First-principles data

r2SCAN meta-GGA run on CrO(SeO4) [P-1], at a temperature of 600 K finished: frequency below which heat is carried (50%) = 83 cm-1, frequency below which heat is carried (90%) = 410 cm-1
r2SCAN meta-GGA run on RbVO2(IO3)2 [P-1], at a temperature of 300 K finished: frequency below which heat is carried (50%) = 36 cm-1, frequency below which heat is carried (90%) = 319 cm-1